{"compound": "4-layer stack of BN in Ab Bc Ab Bc stacking", "system": "stacking listed bottom to top, anions in uppercase, symmetric dual-gate doping, electronic temperature 300 K, fixed atomic positions", "method": "DFT-LDA", "remark": "not checked against measurements", "share of the carriers on layer 3 from the bottom with 1×10¹³ holes per cm²": 0.32, "share of the carriers on layer 4 from the bottom with 1×10¹³ holes per cm²": 0.12, "share of the carriers on layer 1 from the bottom with 0.3×10¹³ holes per cm²": 0.56, "share of the carriers on layer 2 from the bottom with 0.3×10¹³ holes per cm²": 0.08, "share of the carriers on layer 3 from the bottom with 0.3×10¹³ holes per cm²": 0.31, "share of the carriers on layer 4 from the bottom with 0.3×10¹³ holes per cm²": 0.06}